Formula, Space group, Method, Result
CuNi2V, No. 123, r2SCAN, partial DOS of V 3d states at EF per eV and V atom 1.36; partial DOS of Ni 3d states at EF per eV and Ni atom 0.80; partial DOS of Cu 3d states at EF per eV and Cu atom 0.24
C5H9N3O, No. 14, r2SCAN+rVV10, ΔHf -0.18 eV atom⁻¹
Mg2PuCe6, No. 12, r2SCAN, Ce spin moment magnitude (with SOC) 0.36 μB; net μ_spin (SOC) 3.71 μB per formula unit
ZnCo2Ti5Zr2, No. 127, r2SCAN, V/N 16.6 Å³ per atom